Calculated properties

- orthorhombic RbTlTaSBr5 (Imm2): PET-MAD-S 1.6 (machine-learned potential) energy of mixing from Tl2TaSBr5 and Rb2TaSBr5 in the I4mm structure -3.126 meV/atom